Computed values

Ag5AsSe6 in C2/m by DFT-r2SCAN → calculated E_g 0.0 eV